Calculated properties

Q: What does optB88-vdW//rev-vdW-DF2 give for CH₃CHOH on the (110) surface of molybdenum precovered with 1.7 C₆H₆ species per nm² (1.75 nm² cell) (remark: the same calculation in rev-vdW-DF2 missed its lab check on clean surfaces)?
A: The energy of formation from CH₄(g), H₂O(g) and H₂(g) is 1.25 eV.

Q: What does hybrid DFT (HSE06) give for interstitial H near the interface of amorphous Al2O3 on ZnO(11-20) (2.3 Å into the ZnO from interface 1, bonded to 1 O at charge +1, bonded to 2 Zn at charge -1, Fermi level at the VBM of ZnO, against H2 molecules) (remark: one site in one model; not checked against measurements)?
A: The formation energy of the defect with charge q = +1 is -2.65 eV, the formation energy of the defect with charge q = 0 is 2.62 eV and the formation energy of the defect with charge q = -1 is 4.16 eV.

Task: estimate the optB88-vdW//rev-vdW-DF2 result for CN adsorbed on the Al/Ru termination of RuAl(110) (remark: the same calculation in rev-vdW-DF2 missed its lab check).
Answer: energy of formation from CH₄(g), NH₃(g) and H₂(g) 1.71 eV

Task: estimate the r2SCAN+rVV10//rev-vdW-DF2 result for adsorbed CH₂C(O)CHCC on Al-terminated NiAl(100) (remark: the same calculation in rev-vdW-DF2 missed its lab check).
Answer: energy of formation from CH₄(g), H₂O(g) and H₂(g) 4.72 eV

Task: estimate the hybrid DFT (HSE06) result for a Si vacancy near the interface of nitrided SiO2 on the polar faces of 4H-SiC (3.8 Å into the 4H-SiC from interface 2, the C face, (000-1), of 4H-SiC against nitrided SiO2, at a site bonded to 4 C, Fermi level at the VBM of 4H-SiC, against Si) (remark: one site in one model; the defect moves or rebonds away from this site; its rebonding leaves an atom further out short of a bond; not checked against measurements).
Answer: formation energy of the defect with charge q = +2 3.99 eV and formation energy of the defect with charge q = +1 5.21 eV

Task: estimate the rev-vdW-DF2 result for CH₃CHOH on the (0001) surface of ruthenium precovered with 4.9 C₂H₅ species per nm² (1.02 nm² cell) (remark: this method missed its lab check on clean surfaces; the layer has a lower arrangement that the search missed; the search may have missed a lower arrangement of the layer).
Answer: energy of formation from CH₄(g), H₂O(g) and H₂(g) 1.82 eV and adsorption energy penalty vs. the clean surface (positive = weaker binding) 0.59 eV

Task: estimate the r2SCAN+rVV10//rev-vdW-DF2 result for NH₂ on the (111) surface of iridium precovered with 1.9 CH₂CHCH₂ species per nm² (1.03 nm² cell) (remark: the same calculation in rev-vdW-DF2 missed its lab check on clean surfaces).
Answer: formation energy relative to NH₃(g) and H₂(g) -0.38 eV and adsorption energy penalty vs. the clean surface (positive = weaker binding) 0.22 eV

Q: What does DFT (r2SCAN) give for V_O near the interface of orthorhombic HfO₂ with its (100) face on amorphous SiO₂ (0.7 Å into the orthorhombic HfO2 from interface 1, at a site bonded to 2 Hf, Fermi level at the VBM of orthorhombic HfO2, against O2 molecules) (remark: one site in one model; not checked against measurements)?
A: The formation energy of the defect with charge q = +1 is 2.68 eV and the formation energy of the defect with charge q = 0 is 6.81 eV.